Ca₂AgIn (Fm3̄m), (110) facet, 7.9 Å film; HSE (remark: doubtful: it includes the strain energy of another functional's geometry); surface energy 0.66 J/m²
SrPtO3 (Cmcm), (110) surface, 6.1 Å film; GGA-PBEsol; surface energy 1.34 J/m²
Ta₂Ru (P4/mmm), (110) facet, 9.0 Å film; r2SCAN+SOC; surface energy 2.60 J/m²
ordered Zr₀.₅Ti₀.₅PtSi (Pmc2₁), (010) facet, 14.9 Å film; r2SCAN+SOC (remark: doubtful: it includes the strain energy of another functional's geometry); surface energy 2.36 J/m²
Co₂Cu₂Al (R3̄m), (101̄1) facet, 8.8 Å film; EAM (force field); surface energy 1.69 J/m²
BaRh₂B₂ (I4/mmm), (101) facet, 11.0 Å film; rev-vdW-DF2 (remark: doubtful: it includes the strain energy of another functional's geometry); surface energy 1.64 J/m²
Zr₂ZnIn (I4/mmm), (100) facet, 8.7 Å film; r²SCAN; surface energy 1.51 J/m²
K₂MgSnTe₄ (I4̄2m), (100) facet, 17.1 Å film; HSE; surface energy 0.16 J/m²
Fe2Al (I4/mmm), (100) surface, 4.3 Å film; HSE (remark: doubtful: it includes the strain energy of another functional's geometry); surface energy 1.87 J/m²
YNiGe2 (Cmcm), (001) surface, 4.1 Å film; HSE (remark: doubtful: it includes the strain energy of another functional's geometry); surface energy 1.26 J/m²
RbCaCl₃ (I4/mcm), (100) facet, 14.7 Å film; r²SCAN; surface energy 0.30 J/m²
Ag₃Cu₇ (P4/mmm), (110) facet, 4.0 Å film; GGA-PBEsol; surface energy 1.45 J/m²
CrP (I4₁md), (100) facet, 9.0 Å film; DFT-LDA (remark: doubtful: it includes the strain energy of another functional's geometry); surface energy 3.03 J/m²
IrB (Pnma), (100) surface, 11.5 Å film; r²SCAN (remark: doubtful: it includes the strain energy of another functional's geometry); surface energy 1.04 J/m²
La3Pt3Ni (Imm2), (100) surface, 8.1 Å film; GGA-PBEsol; surface energy 1.17 J/m²
CrIr2Zn (P4/mmm), (110) surface, 7.7 Å film; vdW-DF-cx (remark: doubtful: it includes the strain energy of another functional's geometry); surface energy 3.19 J/m²